| Compound | Space group | System | Theory | Remark | Result |
|---|---|---|---|---|---|
| PbSb2Te4 | R-3m | sheet, 1 layer | r²SCAN | - | computed smallest valence-to-conduction band gap at the same k-point 1.216 eV |
| tetragonal As2CuY | P4/nmm, #129 | - | r²SCAN | doubtful | electronic density of states near the Fermi level (within about 0.4 eV) 0.224 states/eV per atom |
| trigonal HSi | P-3m1, #164 | free-standing 2D crystal, 5 layers | r2SCAN+D3(BJ) | - | computed smallest valence-to-conduction band gap at the same k-point 2.390 eV |
| CaCu5-type Ni5Y | - | Sr_Y defect, 1 in 6 | r²SCAN | - | electronic density of states near the Fermi level (within about 0.4 eV) 0.906 states/eV per atom; spin polarization near EF -56.32 %; total magnetic moment per cell 12.35 μ_B; largest atomic spin magnetic moment 0.546 μ_B |